First-principles data

At the r2SCAN level, the (310) face of V3Te (vanadium telluride) [Pm-3n] shows a work function Φ of 3.76 eV.
At the PBEsol level, the (10-10) surface of NaZn4Sb3 [P63/mmc] shows a surface energy of 0.35 J m⁻².
According to a model fitted to full electron-phonon transport (PBEsol, on bands fitted to HSE06's), HgCd2S3 (mercury cadmium sulfide) [Cc] has an optimal orientation-averaged n-type S²σ from a model fitted to full e-ph matrix elements of 4.7 μW/(cm K²).
According to Eliashberg theory (on r2SCAN's linear response, with PBEsol's spin-orbit correction), AgAu7 [Fm-3m] (spin-orbit: if heavy) has a r2SCAN-based isotropic Migdal–Eliashberg critical temperature corrected for spin-orbit interaction where applicable of 0.0 K, an anisotropic Migdal–Eliashberg critical temperature Tc (r²SCAN, SOC-corrected where applicable) of 0.0 K, a dimensionless e-ph coupling constant of 0.23, an ωln of 8.6 meV, a r2SCAN electronic specific heat coefficient γ, including any spin-orbit correction of 6.48 mJ/(mol K²) and a λ × mean-squared phonon energy from r2SCAN (SOC correction included, if any) of 23 meV².